Simulation summary

According to derived from G0W0 from r2SCAN, ZnIn2Te4 (I-42m, no. 121) (start: r²SCAN) has a calculated absolute difference between the G0W0 band gap and 1.7 eV of 0.02 eV.
According to derived from G0W0 from r2SCAN, KAuSe2 (P4/mbm, no. 127) has a calculated absolute difference between the G0W0 band gap and 1.7 eV of 0.11 eV.
According to derived from G0W0 from r2SCAN, CsGeBr3 (Amm2) (start: r²SCAN) has a calculated absolute difference between the G0W0 band gap and 1.7 eV of 0.20 eV.
According to derived from G0W0 from r2SCAN, AuCN (P6mm, no. 183) has a calculated absolute difference between the G0W0 band gap and 1.7 eV of 0.82 eV.